r2SCAN predicts that Au1 Cu1 Sn8 (C222) has a density of 8.126 g/cm³, a mean distance to the nearest neighbour of 2.795 Å, a lattice constant a of 6.409 Å, a lattice constant b of 11.99 Å, a lattice constant c of 6.435 Å and a mean distance from the Au site to its 8 nearest neighbours of 2.892 Å.
HSE06 predicts that Ag2 Hf1 (P6/mmm) (on the lattice of HfCu2) has a density of states within about 0.2 eV of the Fermi level of 0.393 states/eV per atom and a mean Fermi velocity of 5.966 10⁵ m/s.